First-principles data

Q: What does rev-vdW-DF2 give for NbMo3Se6Te2 (P3m1) (+1.6% biaxial strain in the (0001) plane)?
A: The energy relative to the unstrained cell is 6.122 meV/atom and the mean in-plane stress, positive in tension is 2.827 GPa.

Q: What does mBEEF give for ZnHg3S2Se2 (Cmm2) (-3% uniaxial strain along [100], other dimensions held)?
A: The energy relative to the unstrained cell is 8.672 meV/atom and the uniaxial stress, positive in tension is -2.932 GPa.